We ran r²SCAN+U+rVV10 on α-O4TeV and found that its formation energy is -1.8 eV per atom. When GaAlO3 (R3c) is calculated with DFT-HSE06, the formation energy is -2.5 eV per atom. We ran DFT-r2SCAN on Cs5SbO5 (Pna21) and found that its formation energy is -1.5 eV per atom. When Y2CoIn (Cmcm) is calculated with DFT-r2SCAN, the formation energy is -0.4 eV per atom. We ran DFT-r2SCAN on monoclinic KNbO5Si (P21/c) and found that its formation energy is -2.8 eV per atom. We ran DFT (LDA) on Na2Ti4Nb4VN11 (R-3m) and found that its formation energy is -1.6 eV per atom. We ran DFT-r2SCAN on orthorhombic NbPt2 (Immm) and found that its formation energy is -0.8 eV per atom. We ran r²SCAN+rVV10 on Ra2Ba2O(O2)3 (Pmma) and found that its formation energy is -2.2 eV per atom.